DFT results

Calculations on the point defect Ge(Sn) (next to 1 Pt and 1 Sn) in Sr₃PtSn₃ [P1̄] (on 1 of 12 sublattice sites) with r2SCAN meta-GGA yield a substitution energy of 0.2 eV.